DFT results

MeCN adsorbed on hydroxylated α-Al2O3(0001), with 15.3 bridging OH per nm² (coverage 0.73 per nm², intact) was studied in r2SCAN+rVV10, where its deformation energy of the substrate equals 0.27 eV, its E_def(adsorbate) equals 0.01 eV, its interaction energy of the deformed adsorbate and surface equals -0.80 eV, its adsorption energy contribution from nonlocal vdW correlation equals -0.19 eV, its ΔZPVE upon adsorption equals 0.03 eV and its highest-frequency harmonic mode of the adsorbate equals 3111 cm^-1. A surface Si atom (bonded to 4 Si, and to Si of the adsorbate; 1.7 Å below the adsorbate-free surface's top heavy atom) beside reacted SiCl2 (split into ClSi (on Si) and Cl (on Si)) on Si(100)-p(2×2) (clean, buckled dimers) (coverage 0.85 per nm²) was studied in PBEsol ΔSCF on r2SCAN+rVV10 geometries (remark: its lab check passed, but had no case like this; other products may be lower), where its Si 2p3/2 core-electron binding energy (CEBE) from the adsorbate-free substrate's vacuum level on a scale anchored to one measured line equals 104.47 eV and its Si 2p3/2 BE shift from the substrate signal equals 0.13 eV. Within DFT (r2SCAN), an O atom (bonded to 3 In and 1 Zn; 2.83 Å from the defect) at interstitial H (charge -1; as H on metal; nearest metals In at 1.9 Å, In at 2.3 Å, Ga at 3.2 Å, In at 3.2 Å and In at 3.3 Å) in low-density a-InGaZnO4 (ρ = 5.53 g/cm³) (remark: not checked against measurements; a learned potential made the glass; usually not the lowest form at this charge; without the cell's charged background, about 0.2 eV higher per unit of positive charge; with the core hole its sign may differ) is found to have an O 1s XPS binding energy shift (initial-state approximation) referenced to the mean of all O sites in the defect-free film of 0.42 eV and an initial-state ΔBE(O 1s) vs. the same atom without the defect of -0.04 eV. Within r2SCAN-D4//PBE0-D3(BJ), the gas-phase reaction GaEt3(NHMe2) → GaEt3 + HNMe2 (remark: this method missed its lab check) is found to have a bond dissociation enthalpy (BDE) at 298 K of 85.5 kJ mol⁻¹. A surface Ru atom (bonded to 9 Ru, and to Cl and W of the adsorbate; 0.1 Å above the adsorbate-free surface's top heavy atom; one of 2 alike) beside reacted WCl5 (split into Cl3W (on Ru) and 2 × Cl (on Ru)) on bare Ru(0001) surface (coverage 0.99 per nm²) was studied in RPBE ΔSCF on r2SCAN+rVV10 geometries (remark: its lab check passed, but had no case like this; other products may be lower), where its Ru 3d5/2 core-level binding energy relative to EF (calibrated against one experimental peak) equals 279.71 eV and its Ru 3d5/2 BE shift from the substrate signal equals -0.28 eV. gaseous ZnI2 (10 Pa in 100 Pa of N2) was studied in unimolecular rate theory on CCSD(T)//PBE0-D3(BJ) (remark: the same calculation in ωB97M-V missed its lab check on main-group rates), where its log10 of the upper-bound overall first-order rate of one-step unimolecular decomposition in s⁻¹ at 100 °C equals -32.2, its log10 of the upper-bound overall first-order rate of one-step unimolecular decomposition in s⁻¹ at 200 °C equals -23.2, its log10 of the upper-bound overall first-order rate of one-step unimolecular decomposition in s⁻¹ at 300 °C equals -17.4 and its log10 of the upper-bound overall first-order rate of one-step unimolecular decomposition in s⁻¹ at 400 °C equals -13.3. The reaction AsH2C(CH3)3(g) → AsHC(CH3)3* + H* (dissociative adsorption; AsHC(CH3)3 goes to the In atom and H to the P atom) at two top atoms that surface each other across a trough (bare In and bare P) on clean InP(110) surface (1.47 nm² cell) was studied in r2SCAN+rVV10 (remark: charges from the smooth valence density), where its total Bader charge of the atoms that came from the gas (at the transition state) equals -0.09 e and its total Bader charge of the atoms that came from the gas (with the products adsorbed) equals -0.65 e. Within PBE0-D3(BJ)//ωB97X-D3(BJ), dissociative electron ionisation of an isolated SiHF3 molecule into SiF3⁺, atomic hydrogen and 2 outgoing electrons (remark: not checked against measurements) is found to have a thermochemical threshold at 0 K of 13.28 eV. copper (space group Fm-3m, cubic) was studied in TASK (remark: not checked against measurements), where its ballistic conductance per unit area across the (001) plane equals 1.10 ×10¹⁵ S/m², its ballistic conductance per unit area across the (110) plane equals 1.17 ×10¹⁵ S/m², its ballistic conductance per unit area across the (111) plane equals 1.12 ×10¹⁵ S/m² and its average Sharvin conductance per unit area over all plane orientations equals 1.14 ×10¹⁵ S/m². A C atom (in C2H6GaO; bonded to 3 H and C) of the adsorbed product of the step O-GaEt2* + H2O → O-GaEt(OH)* + C2H6 (earlier: GaEt3 binds at O-H and loses Et as C2H6) on OH-terminated α-cristobalite SiO2(101) bearing 4.9 single Si–OH groups per square nanometer (coverage 0.61 per nm²) was studied in PBEsol ΔSCF on r2SCAN+rVV10 geometries (remark: not checked against measurements; the product may have lower forms), where its C 1s XPS chemical shift vs. C bonded to 3 H and one C in gaseous TEGa equals -0.11 eV. Within rev-vdW-DF2, the elementary step N2H4* → NH2NH* + H* on Mo(110) precovered with 1.7 cyclopentadienyl groups per nm² (1.75 nm² cell) (remark: this method missed its lab check on clean surfaces' barriers; any barrier to entering the layer is left out) is found to have an apparent activation energy relative to the gas-phase reactant of -0.97 eV. Within PBE0-D3(BJ)//ωB97X-D3(BJ), the gas-phase dissociative ionization e⁻ + SO2F → SOF + O⁺ + 2 e⁻ (remark: not checked against measurements) is found to have a thermochemical threshold at 0 K of 17.51 eV. fluorinated bixbyite In2O3(111) with a bridging F density of 3.4 nm⁻², after 2-for-1 replacement of 2.3 O nm⁻² by F (1.78 nm² cell) was studied in r2SCAN+rVV10 (remark: a rebuilt layer, which a real surface needn't reach; from a provisional projection), where its avg. ICOHP of intact In–F/In–O back bonds, before modification, surface In binding 1 added F equals -3.49 eV and its mean ICOHP of the unbroken In–F and In–O backbonds after surface modification (surface In bound to 1 of the added F atoms) equals -3.51 eV. H_i in a-In-Ga-Zn-O (In:Ga:Zn = 5:1:3) (charge +1, as a hydroxyl whose O is bonded to In at 2.11 Å, Zn at 2.13 Å, In at 2.28 Å, with the next O 1.63 Å from H) was studied in DFT (r2SCAN) (remark: a learned potential made the glass; this method's wavenumbers just missed their lab check), where its O-H stretching frequency in the harmonic approximation equals 3044 cm^-1, its oxygen–hydrogen bond length equals 0.999 Å and its QB(H) equals 0.63 e. Within harmonic transition-state theory on r2SCAN+rVV10//rev-vdW-DF2, the reaction Co(tmeda)Cl2* + Al* → Co(tmeda)Cl* + AlCl* on Al/Co-terminated CoAl(110) (tmeda: tetramethylethylenediamine) (remark: the same calculation in rev-vdW-DF2 missed its lab check on barriers; the energy of spin polarization is rev-vdW-DF2's; may be too high, as its change with spin is borrowed; the path may rise further; only an estimate, as no saddle converged; the slab's lower magnetic state isn't used; further bonds break past the saddle) is found to have a log10 of the forward rate constant in site⁻¹ s⁻¹ at 200 °C and unit coverages of 4.3, a log10 of the forward rate constant in site⁻¹ s⁻¹ at 300 °C and unit coverages of 5.7, a log10 of the forward rate constant in site⁻¹ s⁻¹ at 400 °C and unit coverages of 6.6 and a log10 of the reverse rate coefficient in s⁻¹ per surface site at 300 °C, for unit coverages of the reacting species of -8.9. The reaction Zn(HCOO)* + F* + HCOOH(g) → Zn(HCOO)2* + HF(g) at a top Zn atom (originally bonded to 5 F) on ZnF2 (110) surface (1.65 nm² cell) was studied in rev-vdW-DF2//r2SCAN+rVV10 (remark: not checked against measurements; a state may be metastable), where its ΔE of ligand uptake equals -0.04 eV. A surface Hf atom (bonded to 6 O, and to Br of the adsorbate; 1.6 Å below the adsorbate-free surface's top heavy atom; one of 3 alike) beside intact adsorbed HfBr4 on hydroxyl-covered monoclinic HfO2(-111) with OH densities of 2.3 nm⁻² (terminal) and 2.3 nm⁻² (bridging) (coverage 0.76 per nm²) was studied in r2SCAN ΔSCF on r2SCAN+rVV10 geometries (remark: its lab check passed, but had no case like this; its calibration, in a metal, may not carry over; at best metastable, as a reacted form is lower; a bond of the surface opens; less sure for a transition metal in a compound), where its Hf 4f7/2 core-electron binding energy (CEBE) from the adsorbate-free substrate's vacuum level on a scale anchored to one measured line equals 21.46 eV. Within rev-vdW-DF2, subsurface interstitial Si under the Al/Sc-terminated Al3Sc(111) surface (1.1 Si atoms/nm², most stable site up to 2.15 Å deep) (remark: this method missed its lab check on pure metals; metastable, as a structure with a displaced host atom lies lower) is found to have an absorption energy (Si taken from solid Si, negative if exothermic) of 0.55 eV and a ΔE relative to on-surface Si of 0.79 eV. Within DFT-PBEsol, Sm-substituted polar orthorhombic ZrO2 with Sm on 6.25% of cation sites and 1.56% of the O sites vacant to compensate it (stress-free, one quasi-random Zr30Sm2O63 cell) (remark: not checked against measurements) is found to have a Hill bulk modulus, BH of 199 GPa and a shear modulus (Voigt–Reuss–Hill average) of 93 GPa. Within r2SCAN+rVV10, the reaction Si-F + HBr → Si-Br + HF of one molecule with one Si-F bond in amorphous Si36F8O68 representing fluorosilicate glass (SiOF) with 7 at.% F (lowest found in a search over such bonds) (remark: this method missed its lab check on reaction energies; the glass is a bond-switching model) is found to have a reaction energy (relative to the gas-phase molecule and pristine glass, by-product in the gas phase, negative if exothermic) of 0.49 eV. a free pair of neutral carbon and niobium atoms (lowest electronic state found, positive if the Nb end is positive) was studied in scalar-relativistic r2SCAN, where its electric dipole moment at an internuclear distance of 0.4 Å equals 0.36 D, its electric dipole moment at an internuclear distance of 0.45 Å equals 0.10 D, its electric dipole moment at an internuclear distance of 0.5 Å equals -0.19 D, its electric dipole moment at an internuclear distance of 0.6 Å equals -0.55 D, its electric dipole moment at an internuclear distance of 0.7 Å equals -0.37 D and its electric dipole moment at an internuclear distance of 0.8 Å equals 1.49 D. scandium atom replacing molybdenum in a free-standing 2H-MoS2 monolayer was studied in hybrid DFT (HSE06) (remark: not checked against measurements), where its defect formation energy in the neutral charge state, with chemical potentials set by hcp Sc and bcc Mo equals 0.71 eV. an SnS-type monolayer of GeS (at -2% strain along the armchair axis with the other axis held, in a form with no polar shift, on the polar form's lattice) was studied in HSE06 on r2SCAN+rVV10 geometries (remark: not checked against measurements), where its energy relative to the polar phase equals 708.90 meV per 4-atom cell. Within DFT (LDA), Sc- and W-codoped o-Hf0.5Zr0.5O2 (Pca2₁), Sc at 6.25% and W at 3.12% of the cation sublattice (stress-free, one quasi-random Zr15Hf14Sc2WO64 cell, single domain, axis 1 the long one and 3 along the polarization as counted from fluorite) (remark: not checked against measurements) is found to have a piezoelectric constant e33 of -1.64 C/m2, a piezoelectric constant e31 of -1.45 C/m2, a piezoelectric constant e32 of -1.56 C/m2, a piezoelectric constant e15 of -0.22 C/m2 and a piezoelectric constant e24 of 0.73 C/m2.